Task: estimate the DFT (LDA) result for Ba2Au4SiGeS4Se4 (P2).
Answer: formation enthalpy -0.77 eV per atom

Task: estimate the PET-OMat-S (machine-learned potential) result for a neutral Cu interstitial in Au6CuInSn8 (P-3m1) (48-atom cell, from the pure elements).
Answer: energy of formation 0.04 eV

Q: What does HSE06+D3 give for Y substituting for La in LaH2I (P-3m1) (12.5% Y)?
A: The calculated largest energy gap near the Fermi level is 2.875 eV and the calculated occupied-unoccupied gap is 2.875 eV.

Q: What does DFT-PBEsol give for a neutral missing Mo atom in CrMoF6 (R-3) (32-atom cell)?
A: The density of states within about 0.4 eV of the Fermi energy is 0.473 states/eV per atom, the DOS spin polarization near EF is 99.94 %, the net μ_spin per cell is 18 μB and the highest spin magnetic moment among all atomic sites is 2.665 μB.

Q: What does vdW-DF-C09 give for a freestanding sheet of TaNiTe2 (Pmna) (1 layer)?
A: The density of states within about 0.2 eV of the Fermi energy is 0.529 states/eV per atom.

Q: What does DFT-HSE06 give for Ca2ZnO3(100) surface (Cmc21) (11.2 Å film)?
A: The CBM depth below vacuum is 1.02 eV.

Task: estimate the DFT (LDA) result for the (10-10) surface of MgPb3S4 (R-3m) (3.5 Å film).
Answer: ionization potential (IP) 4.45 eV

Q: What does rVV10 give for a freestanding sheet of BaPb2C2O6F2 (R-3m) (2 layers)?
A: The calculated electronic band gap is 3.71 eV.